{"compound": "KTi2F7", "space_group": "Cmmm", "method": "LDA", "near-Fermi-level density of states (DOS, window half-width ≈ 0.4 eV) [states/eV per atom]": 0.405, "spin polarisation near the Fermi level [%]": 91.25, "maximum spin magnetic moment on a single atom [μB]": 0.899}
{"compound": "4Hc-TaSe2", "space_group": "P63mc", "system": "tin atom occupying a tantalum lattice site (site 1 of 2), substitution level 1/12", "method": "r²SCAN", "near-Fermi-level density of states (DOS, window half-width ≈ 0.4 eV) [states/eV per atom]": 0.608}
{"compound": "tetragonal ZrTa2WC4", "space_group": "I-4m2", "system": "neutral tungsten vacancy, 32-atom cell, μi = μi(pure element)", "method": "r²SCAN", "formation energy [eV]": 2.28}
{"compound": "orthorhombic Rh2Pt", "space_group": "Pnma", "system": "(100) surface, 5.4 Å thin film", "method": "PBEsol", "near-Fermi-level density of states (DOS, window half-width ≈ 0.2 eV) [states/eV per atom]": 2.246}
{"compound": "orthorhombic Co3NiCu3", "space_group": "Imm2", "system": "(010) surface, 3.5 Å thin film", "method": "PET-OMat-S (machine-learned potential)", "surface energy σ [J/m^2]": 2.09}
{"compound": "FrAg3S2", "space_group": "P-3m1", "system": "Cl substituting for S, 1 in 12", "method": "PBEsol", "calculated largest energy gap near the Fermi level [eV]": 0.909, "calculated energy of the lowest unoccupied state relative to the highest occupied state [eV]": 0.164}
{"compound": "monoclinic Pb2Sn2HgS5", "space_group": "Cm", "method": "HSE06", "calculated Eg^dir [eV]": 1.034}
{"compound": "hexagonal Ag3Cu", "space_group": "P-6m2", "system": "(11-20) surface, 4.2 Å thin film", "method": "PBEsol", "remark": "doubtful", "work function Φ [eV]": 4.44}
{"compound": "monoclinic Al2Se5", "space_group": "C2/m", "method": "HSE06+D3", "average interlayer spacing [Å]": 6.488}
{"compound": "Nb2RuSi2", "space_group": "P4/mbm", "system": "(100) surface, 9.1 Å film", "method": "r2SCAN+rVV10", "surface energy σ [J/m^2]": 2.98}
{"compound": "cubic TlMnCl3", "system": "oxygen atom occupying a chlorine lattice site, substitution level 1/18", "method": "DD-PBE0", "calculated largest energy gap near the Fermi level [eV]": 3.351, "calculated energy of the lowest unoccupied state relative to the highest occupied state [eV]": 3.351, "net magnetic moment of the simulation cell (spin only) [μB]": 1, "maximum spin magnetic moment on a single atom [μB]": 4.537}
{"compound": "tetragonal Cu4ZrS4", "space_group": "I-42m", "system": "(001) surface, 10.7 Å thin film", "method": "PBEsol", "ionization potential (IP) [eV]": 5.81}